Computed values

crystal  space group  case  method  remark  result
antipolar o-HfO$_2$ (Pbca)  -  cell relaxed to zero stress  PBEsol  -  pseudocubic short-axis length 4.991 Å; intermediate edge length of the pseudocubic cell 5.046 Å; longest pseudocubic lattice constant 5.218 Å
D022 TaNi3  I4/mmm  averaged over orientations, single crystal with fully diffuse surfaces  r²SCAN + a Boltzmann size-effect model  not checked against measurements; its bulk resistivity comes from a calculation that missed its lab check  ρ$_{film}$ (5 nm, 295 K) 22.5 uOhm cm; ρ$_{film}$ (10 nm, 295 K) 16.3 uOhm cm; ρ$_{film}$ (20 nm, 295 K) 12.9 uOhm cm; ρ$_{film}$ (50 nm, 295 K) 10.8 uOhm cm
polar o-phase (Pca21) ZrO$_2$ (001) film with 4 layers of metal ions and vacuum on both sides  -  polar axis along c, clean surfaces, labeled by the as-cut polarization  one-shot HSE06 on r²SCAN+rVV10 orbitals and geometries  not checked against measurements  total energy of the corresponding bulk phase relative to the bulk m-phase (P21/c) 62.4 meV per cation
a-GaZnO (Ga:Zn = 1:1)  -  Ga atom (neighbours O at 1.83, 1.84 and 1.96 Å; nearest metal Zn at 3.02 Å; 1.87 Å from the defect) with the most spin in its sphere at an O vacancy (charge +1; the missing O was bonded to 2 Ga and 1 Zn; nearest metals Ga at 1.9 Å, Zn at 1.9 Å, Ga at 2.5 Å, Zn at 3.0 Å and Ga at 3.4 Å)  r2SCAN  a learned potential made the glass; this form is never the stable one in HSE06  N$_s$↑ − N$_s$↓ in the atom's PAW sphere 0.090 electrons; l = 1 projected spin population in the atom's PAW augmentation sphere 0.100 electrons; atomic d spin population ρ$_d$ within the PAW radius 0.009 electrons
low-density amorphous structure of InGaZnO$_4$ at 5.24 grams per cubic centimetre  -  O atom (bonded to 2 In and 1 Zn; 3.51 Å from the defect) at an O vacancy holding one H (charge +1; as H on metal; the missing O was bonded to 1 In, 1 Ga and 1 Zn; nearest metals Ga at 1.5 Å, Zn at 2.4 Å, In at 3.3 Å, Zn at 3.4 Å and Zn at 3.4 Å)  r2SCAN  such values missed their lab check; a learned potential made the glass  ¹⁷O NMR quadrupolar coupling parameter C_Q 3.69 MHz; electric-field-gradient (EFG) asymmetry η 0.60
aqueous conversion of [In(C4H5NO4)(H2O)3]⁺ (octahedral, singlet, ligand bound by 1 amine N and 2 carboxyl O) to [In(C4H6NO4)(OH)(H2O)4]⁺ (octahedral, singlet, ligand bound by 1 carboxyl O, protonated at amine N)  -  balanced by liquid water; ligand, in any protonation state: L-aspartate  PBE0-D3(BJ)/SMD//B3LYP-D4 with no outer waters  not checked against measurements  ΔG⦵ at 25 °C 8.9 kJ mol⁻¹
polar o-phase (Pca21) Hf$_{0.5}$Zr$_{0.5}$O$_2$ (101) film with 12 layers of metal ions and vacuum on both sides  -  spontaneous polarization along c, Hf and Zr on alternating atomic planes, 1 × 2 lateral cell, positive face gains and negative face loses 1 O²⁻ per 74 Å²  one-shot HSE06 on r²SCAN+rVV10 orbitals and geometries  not checked against measurements  surface formation energy (mean of both faces) 1.69 J m⁻²; ΔE vs. bulk monoclinic (P21/c) 389.9 meV per cation; total energy of the corresponding bulk phase relative to the bulk m-phase (P21/c) 66.1 meV per cation; energy change relative to the bare film per pair of surface charges added (negative = favorable) -1.927 eV; ionization energy shift with respect to the bare film (referenced to the bulk band edge, average of both faces) 0.06 eV
L12 Zr$_3$Al  -  -  r2SCAN  not checked against measurements  areal ballistic conductance for transport normal to the (001) plane 0.515 ×10¹⁵ S/m²; areal ballistic conductance for transport normal to the (110) plane 0.514 ×10¹⁵ S/m²; areal ballistic conductance for transport normal to the (111) plane 0.495 ×10¹⁵ S/m²; ballistic conductance per area, mean over all planes 0.512 ×10¹⁵ S/m²